Crystal	Symmetry	Functional	Result
TbPdAl	P-62m	r2SCAN	free-carrier plasma frequency 3.8 eV; square root of the mean-square Fermi velocity 0.42 ×10⁶ m/s; spin-summed density of states at the Fermi energy 0.63 per eV per atom; electron–phonon coupling constant λ 0.47; electron–phonon transport coupling constant λtr 0.49; phonon energy at which the cumulative transport electron-phonon coupling reaches half its total 12 meV
Sc3Se4	C2/m	r2SCAN	free-carrier plasma frequency 3.1 eV; square root of the mean-square Fermi velocity 0.49 ×10⁶ m/s; spin-summed density of states at the Fermi energy 0.35 per eV per atom; electron–phonon coupling constant λ 0.27; electron–phonon transport coupling constant λtr 0.32; phonon energy at which the cumulative transport electron-phonon coupling reaches half its total 21 meV
C15 Mo2Hf	-	r2SCAN	free-carrier plasma frequency 5.1 eV; square root of the mean-square Fermi velocity 0.62 ×10⁶ m/s; ω_log 19 meV; ħω̄_2 21 meV; electron-phonon coupling constant λ times mean square phonon energy 120 meV²; energy below which phonons contribute 50% of the EPC constant λ 22 meV
Ga3CuY2	P3m1, trigonal	r2SCAN	free-carrier plasma frequency 2.5 eV; square root of the mean-square Fermi velocity 0.50 ×10⁶ m/s; ω_log 15 meV; ħω̄_2 17 meV; electron-phonon coupling constant λ times mean square phonon energy 54 meV²; energy below which phonons contribute 50% of the EPC constant λ 15 meV
AlNi4Zr5	P4/m, tetragonal	r2SCAN	free-carrier plasma frequency 2.7 eV; square root of the mean-square Fermi velocity 0.28 ×10⁶ m/s; spin-summed density of states at the Fermi energy 0.62 per eV per atom; electron–phonon coupling constant λ 0.49; electron–phonon transport coupling constant λtr 0.49; phonon energy at which the cumulative transport electron-phonon coupling reaches half its total 14 meV
1T-TiTe2	P-3m1, trigonal	PBEsol + SOC	ωp (E ∥ a) 3.8 eV; plasma frequency ωp along c 2.0 eV
Sc3As2S	Immm, orthorhombic	r2SCAN	free-carrier plasma frequency 4.3 eV; square root of the mean-square Fermi velocity 0.69 ×10⁶ m/s; ω_log 25 meV; ħω̄_2 27 meV; electron-phonon coupling constant λ times mean square phonon energy 160 meV²; energy below which phonons contribute 50% of the EPC constant λ 27 meV
AlGa2Nb	I-4m2, tetragonal	r2SCAN	free-carrier plasma frequency 2.0 eV; square root of the mean-square Fermi velocity 0.44 ×10⁶ m/s; ω_log 22 meV; ħω̄_2 27 meV; electron-phonon coupling constant λ times mean square phonon energy 59 meV²; energy below which phonons contribute 50% of the EPC constant λ 26 meV
NbS	P-6m2	r2SCAN	free-carrier plasma frequency 6.1 eV; square root of the mean-square Fermi velocity 0.59 ×10⁶ m/s; ω_log 24 meV; ħω̄_2 28 meV; electron-phonon coupling constant λ times mean square phonon energy 480 meV²; energy below which phonons contribute 50% of the EPC constant λ 21 meV
Hf3Si2	P4/mbm, tetragonal	r2SCAN	ωp (E ∥ a) 3.3 eV; plasma frequency ωp along c 4.0 eV
Zr5SiSb3	P63/mcm	PBEsol + SOC	free-carrier plasma frequency 2.4 eV; square root of the mean-square Fermi velocity 0.32 ×10⁶ m/s; ω_log 18 meV; ħω̄_2 21 meV; electron-phonon coupling constant λ times mean square phonon energy 120 meV²; energy below which phonons contribute 50% of the EPC constant λ 18 meV
NdMg12	I4/mmm	r2SCAN	free-carrier plasma frequency 4.3 eV; square root of the mean-square Fermi velocity 0.71 ×10⁶ m/s; ω_log 17 meV; ħω̄_2 21 meV; electron-phonon coupling constant λ times mean square phonon energy 94 meV²; energy below which phonons contribute 50% of the EPC constant λ 18 meV
Ni3Sn-type Al3La	P63/mmc, hexagonal	r2SCAN	free-carrier plasma frequency 3.5 eV; square root of the mean-square Fermi velocity 0.55 ×10⁶ m/s; ω_log 22 meV; ħω̄_2 26 meV; electron-phonon coupling constant λ times mean square phonon energy 190 meV²; energy below which phonons contribute 50% of the EPC constant λ 24 meV
Ir2ZrIn	I4/mmm	PBEsol + SOC	free-carrier plasma frequency 5.0 eV; square root of the mean-square Fermi velocity 0.78 ×10⁶ m/s; ω_log 13 meV; ħω̄_2 16 meV; electron-phonon coupling constant λ times mean square phonon energy 49 meV²; energy below which phonons contribute 50% of the EPC constant λ 13 meV
ZnAu4AgMg2	P4/mmm, tetragonal	r2SCAN	free-carrier plasma frequency 8.1 eV; square root of the mean-square Fermi velocity 1.30 ×10⁶ m/s; ω_log 7.8 meV; ħω̄_2 12 meV; electron-phonon coupling constant λ times mean square phonon energy 54 meV²; energy below which phonons contribute 50% of the EPC constant λ 7.0 meV
Co2Al2Ge	P-3m1	r2SCAN	free-carrier plasma frequency 4.8 eV; square root of the mean-square Fermi velocity 0.45 ×10⁶ m/s; spin-summed density of states at the Fermi energy 0.57 per eV per atom; electron–phonon coupling constant λ 0.22; electron–phonon transport coupling constant λtr 0.24; phonon energy at which the cumulative transport electron-phonon coupling reaches half its total 24 meV